Q: What does HSE06 on r2SCAN geometries give for an O atom (bonded to 2 In, 1 Ga and 1 Zn at 1.90 to 2.40 Å) in amorphous In-Ga-Zn oxide (In:Ga:Zn = 2:1:1) (defect-free, quenched sample 7) (remark: such values missed their lab check; a learned potential made the glass)?
A: The ¹⁷O C_Q is 2.94 MHz.

Q: What does LAK on r2SCAN geometries give for an O atom (bonded to 2 In and 1 Ga; 3.47 Å from the defect) at an O vacancy holding one H (charge +1; as H on metal; the missing O was bonded to 1 In and 2 Ga; nearest metals Ga at 1.8 Å, Ga at 2.2 Å, In at 2.3 Å, In at 3.2 Å and Ga at 3.2 Å) in amorphous In-Ga-O with In:Ga = 3:1 (remark: such values missed their lab check; a learned potential made the glass)?
A: The ¹⁷O C_Q is 4.60 MHz.

Task: estimate the LAK on r2SCAN geometries result for an O atom (bonded to 2 Ga and 1 Zn; 3.09 Å from the defect) at an O vacancy (charge 0; the missing O was bonded to 3 Ga; nearest metals Ga at 1.4 Å, Ga at 1.6 Å, Ga at 3.3 Å, Zn at 3.3 Å and Zn at 3.3 Å) in amorphous In-Ga-Zn-O (In:Ga:Zn = 1:3:2) (remark: such values missed their lab check; a learned potential made the glass).
Answer: ¹⁷O C_Q 4.31 MHz

Q: What does LAK on r2SCAN geometries give for an O atom (bonded to 1 Ga and 2 Zn at 1.84 to 1.92 Å) in a-InGaZnO4 (defect-free, quenched sample 3) (remark: such values missed their lab check; a learned potential made the glass)?
A: The ¹⁷O C_Q is 5.07 MHz.

Q: What does HSE06 on r2SCAN geometries give for an O atom (bonded to 3 In and 1 Zn; to 2 In and 1 Zn without the defect; 3.71 Å from the defect) at an O vacancy (charge 0; the missing O was bonded to 4 In; nearest metals In at 2.1 Å, In at 2.2 Å, In at 2.6 Å, In at 2.7 Å and Zn at 3.3 Å) in amorphous In-Zn-O with In:Zn = 5:1 (remark: such values missed their lab check; a learned potential made the glass; the structure isn't a minimum in HSE06)?
A: The ¹⁷O C_Q is 3.33 MHz.

Task: estimate the r2SCAN with semicore states result for an O atom (bonded to 2 In, 1 Ga and 1 Zn at 1.87 to 2.31 Å) in amorphous In-Ga-Zn-O (In:Ga:Zn = 1:1:2) (defect-free, quenched sample 6) (remark: such values missed their lab check; a learned potential made the glass).
Answer: ¹⁷O C_Q 3.31 MHz

Q: What does HSE06 on r2SCAN geometries give for an O atom (bonded to 1 In, 1 Ga and 1 Zn; 3.02 Å from the defect) at an O vacancy holding one H (charge +1; as H on metal; the missing O was bonded to 1 Ga and 3 Zn; nearest metals Zn at 1.8 Å, Zn at 1.9 Å, Zn at 2.3 Å, Ga at 2.8 Å and Zn at 3.3 Å) in amorphous In-Ga-Zn-O (In:Ga:Zn = 1:3:6) (remark: such values missed their lab check; a learned potential made the glass)?
A: The ¹⁷O C_Q is 5.49 MHz.

Q: What does r²SCAN give for an O atom (bonded to 3 Zn; to 4 Zn without the defect; 1.81 Å from the defect) at interstitial H (charge -1; as a hydroxyl; nearest metals Zn at 2.2 Å, Zn at 2.7 Å, In at 2.7 Å, Zn at 2.7 Å and Zn at 2.8 Å) in amorphous In-Ga-Zn-O (In:Ga:Zn = 1:1:4) (remark: such values missed their lab check; a learned potential made the glass; it may ionize in a larger cell; metals trap two of the electrons, and in HSE06 such forms are almost never as stable as charge +1)?
A: The ¹⁷O C_Q is 3.73 MHz and the quadrupolar asymmetry parameter ηQ is 0.72.

Q: What does r²SCAN give for an O atom (bonded to 1 In, 2 Ga and 1 Zn at 1.96 to 2.40 Å) in amorphous In-Ga-Zn-O (In:Ga:Zn = 4:2:3) (defect-free, quenched sample 5) (remark: such values missed their lab check; a learned potential made the glass)?
A: The ¹⁷O C_Q is -2.16 MHz and the quadrupolar asymmetry parameter ηQ is 0.71.

Task: estimate the HSE06 on r2SCAN geometries result for an O atom (bonded to 4 Zn; 3.03 Å from the defect) at an O vacancy (charge +2; the missing O was bonded to 4 Zn; nearest metals Zn at 2.4 Å, Zn at 2.5 Å, Zn at 2.5 Å, Zn at 2.7 Å and Zn at 3.6 Å) in amorphous Ga-Zn-O with Ga:Zn = 1:5 (remark: such values missed their lab check; a learned potential made the glass).
Answer: ¹⁷O C_Q 3.12 MHz

Q: What does HSE06 on r2SCAN geometries give for an O atom (bonded to 1 Ga and 3 Zn; 2.48 Å from the defect) at an O vacancy (charge +2; the missing O was bonded to 2 In and 1 Ga; nearest metals In at 2.2 Å, Ga at 2.5 Å, Zn at 3.2 Å, Zn at 3.3 Å and In at 3.3 Å) in amorphous In-Ga-Zn-O (In:Ga:Zn = 5:1:6) (remark: such values missed their lab check; a learned potential made the glass; includes a lasting rearrangement of the glass)?
A: The ¹⁷O C_Q is 3.86 MHz.

Task: estimate the LAK on r2SCAN geometries result for an O atom (bonded to 2 Ga and 1 Zn; 2.48 Å from the defect) at interstitial H (charge -1; as a hydroxyl; nearest metals Ga at 2.3 Å, In at 2.4 Å, In at 2.4 Å, Zn at 2.5 Å and Ga at 2.5 Å) in amorphous In-Ga-Zn-O (In:Ga:Zn = 2:2:1) (remark: such values missed their lab check; a learned potential made the glass; it may ionize in a larger cell; metals trap two of the electrons, and in HSE06 such forms are almost never as stable as charge +1).
Answer: ¹⁷O C_Q 5.17 MHz

Q: What does LAK on r2SCAN geometries give for an O atom (bonded to 3 In; 3.24 Å from the defect) at interstitial H (charge +1; as a hydroxyl; nearest metals In at 2.4 Å, In at 2.6 Å, In at 2.8 Å, In at 2.9 Å and In at 3.4 Å) in amorphous In-Ga-Zn-O (In:Ga:Zn = 3:1:2) (remark: such values missed their lab check; a learned potential made the glass)?
A: The ¹⁷O C_Q is 4.36 MHz.

Task: estimate the r²SCAN result for an O atom (bonded to 2 In and 2 Zn; 3.74 Å from the defect) at an O vacancy (charge +2; the missing O was bonded to 3 In; nearest metals In at 1.9 Å, In at 2.1 Å, In at 2.6 Å, Zn at 2.9 Å and Zn at 3.3 Å) in amorphous In-Zn-O with In:Zn = 1:1 (remark: such values missed their lab check; a learned potential made the glass).
Answer: ¹⁷O C_Q -1.59 MHz and quadrupolar asymmetry parameter ηQ 0.78

Task: estimate the LAK on r2SCAN geometries result for an O atom (bonded to 2 Ga and 2 Zn; 3.55 Å from the defect) at interstitial H (charge +1; as a hydroxyl; nearest metals Ga at 2.4 Å, Ga at 2.5 Å, Zn at 2.8 Å, Zn at 2.9 Å and Zn at 3.3 Å) in amorphous Ga-Zn-O with Ga:Zn = 2:1 (remark: such values missed their lab check; a learned potential made the glass; includes a lasting rearrangement of the glass).
Answer: ¹⁷O C_Q 2.69 MHz

Q: What does HSE06 on r2SCAN geometries give for an O atom (bonded to 3 Ga; 3.15 Å from the defect) at an O vacancy (charge 0; the missing O was bonded to 3 Ga; nearest metals Ga at 1.6 Å, Ga at 1.6 Å, Ga at 3.0 Å, Ga at 3.1 Å and Ga at 3.8 Å) in a-Ga2O3 (remark: such values missed their lab check; a learned potential made the glass)?
A: The ¹⁷O C_Q is 6.07 MHz.

Q: What does LAK on r2SCAN geometries give for an O atom (bonded to 3 In and 1 Ga at 1.92 to 2.32 Å) in amorphous In-Ga-Zn oxide (In:Ga:Zn = 3:2:1) (defect-free, quenched sample 1) (remark: such values missed their lab check; a learned potential made the glass)?
A: The ¹⁷O C_Q is -1.60 MHz.

Task: estimate the r²SCAN result for an O atom (bonded to 3 In at 2.07 to 2.18 Å) in amorphous In-Ga-Zn oxide (In:Ga:Zn = 10:1:1) (defect-free, quenched sample 1) (remark: such values missed their lab check; a learned potential made the glass).
Answer: ¹⁷O C_Q 5.54 MHz and quadrupolar asymmetry parameter ηQ 0.44